{"compound": "hydroxylated hexagonal La2O3(0001) (10.0 OH/nm²)", "system": "C atom (in C2H6AlO; bonded to 3 H and C) of the adsorbed product of the step O-AlEt2* + H2O → O-AlEt(OH)* + C2H6 (earlier: AlEt3 monomer binds at O-H and loses Et as C2H6), coverage 0.83 × 10¹⁴ cm⁻²", "method": "r2SCAN ΔSCF on r2SCAN+rVV10 geometries", "remark": "not checked against measurements; one of several forms of this termination; the surface is metastable, as it has a lower form; the product may have lower forms", "initial-state C 1s core-level binding-energy shift (reference: C bonded to 3 H and C in gaseous AlEt3) [eV]": -0.30}
{"compound": "post-reaction complex for the gas-phase ligand metathesis TaF5 + In(CH3)3 → Ta(CH3)F4 + In(CH3)2F", "system": "spin multiplicity 1", "method": "ωB97X-D3(BJ)", "tantalum–fluorine distance for the bond that the reaction cleaves [angstrom]": 2.08, "Mayer bond order of the reaction's scissile Ta–F bond": 0.52, "indium–carbon distance for the bond that the reaction cleaves [angstrom]": 4.97, "Mayer bond order of the reaction's scissile In–C bond": 0.00, "r_Ta–C (bond formed during the reaction) [angstrom]": 2.15, "Ta-C Mayer bond order (bond formed by the reaction)": 1.09}
{"compound": "W4 cluster adsorbed on graphene", "system": "lowest-energy structure found, unreacted with the surface", "method": "DFT-PBEsol", "remark": "the same calculation in r2SCAN+rVV10 missed its lab check", "binding energy per atom relative to isolated adatoms (positive = bound) [eV]": 3.97, "energy to remove one atom from the cluster as an isolated adatom [eV]": 5.92, "formation energy per metal atom (reference: bulk metal) [eV]": 4.15, "average binding energy per atom of the supported cluster, free-atom reference (positive = bound) [eV]": 4.99, "fragmentation energy, N → 2 + 2 atoms, both fragments adsorbed [eV]": 6.60}
{"compound": "non-crystalline In-Zn oxide of metal composition In:Zn = 1:2", "system": "In atom (bonded to 5 O; 3.77 Å from the defect) at an O vacancy holding one H (charge -1; as H on metal; the missing O was bonded to 4 Zn; nearest metals Zn at 1.8 Å, Zn at 1.8 Å, Zn at 2.0 Å, Zn at 2.1 Å and Zn at 2.9 Å)", "method": "DFT-r2SCAN", "remark": "such values missed their lab check, which had only other elements; a learned potential made the glass; it may ionize in a larger cell; metals trap two of the electrons, and in HSE06 such forms are almost never as stable as charge +1", "C_Q(¹¹⁵In) [MHz]": 193, "EFG asymmetry parameter η": 0.59}
{"compound": "Σ27 (115)[1-10] symmetric tilt GB in fcc Cu containing F", "system": "1.0 solutes per nm² of boundary", "method": "DFT-PBEsol", "remark": "the same calculation in r2SCAN missed its lab check; may depend on the cell's size", "segregation energy at the most favorable segregation site, referenced to the lowest-energy bulk Cu site (negative means segregation is favorable) [eV]": -0.36}
{"compound": "Al-doped ZnSe (F-43m, 6.25% of Zn sites substituted, 1.4×10²¹ cm⁻³)", "system": "non-SOC calculation, ordered array of neutral impurities, host at its undoped r2SCAN lattice constants", "method": "LAK on r2SCAN geometries", "remark": "not checked against measurements", "Fermi level relative to the conduction band minimum in the rigid-band model of the undoped host with the same number of electrons [eV]": 1.238, "rigid-band DOS at EF of the host at the same n-type carrier concentration [per eV per cm³]": 6.2e+21}
{"compound": "aqueous GaCl2(H2O)-SbH2 + HBr reaction (Ga–Sb cleavage, GaSb cluster model)", "system": "reactants plus 3 explicit H2O, preformed etchant complex conc. 1 M, incoming group attaches to the metal first", "method": "PBE0-D3(BJ)/SMD//B3LYP-D4", "remark": "this method missed its lab check; the metal has fewer neighbors than in many solids, so may react far more easily than its film; the metal may hold too few waters; ωB97M-V's barriers on metals are below measured ones", "common logarithm of the transition-state theory (TST) rate per bond per second with 1 molar pre-associated etchant at 25 °C": 0.4}
{"compound": "AlCu3", "space_group": "Pmmn", "system": "carbon interstitial complexed with the aluminum vacancy (C_{i}–V_{Al}), with b the longer of the a and b axes", "method": "DFT-r2SCAN", "remark": "only metastable, as the same atoms are lower as a pair; another form has nearly the same energy", "relaxation volume in a 192-site supercell [Å^3]": 1.0, "nearest defect atom–Cu distance [angstrom]": 1.89, "separation between the C defect and the vacancy center [angstrom]": 1.53, "Bader net charge of the carbon atom forming the defect [e]": -0.92}